compound & symmetry & theory & remark & net magnetic moment [μB/atom] \\
\hline
AcSeBr & P21/c & r2SCAN+rVV10 & - & 0.00 \\
Nb3Al & P63/mmc & DFT (r2SCAN) & - & 0.00 \\
Sc4Te5 & C2/m & DFT (r2SCAN) & - & 0.00 \\
CsNi$_2$In$_9$ intermetallic & P6/mmm & r2SCAN+rVV10 & - & 0.00 \\
Ba$_5$(BO$_3$)$_3$(CN) & C222$_1$ & hybrid DFT (HSE06) & - & 0.00 \\
lanthanum palladium platinum boride (LaPdPt$_3$B) & P6/mmm & DFT (r2SCAN) & - & 0.00 \\
BaZnAsF & P4/nmm & r2SCAN+rVV10 & - & 0.00 \\
ZrFe$_3$ intermetallic & P6$_3$/mmc & DFT (r2SCAN) & - & 1.51 \\
Mg3FeO4 & C2/m & r2SCAN+U+rVV10 & - & 0.00 \\
lanthanum plutonium oxide (La$_2$PuO$_6$) & Immm & DFT (r2SCAN) & the magnetic order is undecided & 0.22 \\
Rb$_8$Na$_{16}$TaSb$_7$Se$_{32}$ & I$\bar{4}$2m & HSEsol & - & 0.00 \\
sodium vanadium oxide (Na$_2$VO$_3$) & C2/m & r2SCAN+rVV10 & the magnetic order is undecided & 0.17 \\